Computed values

[DFT-PBEsol] GaZnIrTi(110) surface (space group F-43m), 6.5 Å thick layer: work function φ = 4.45 eV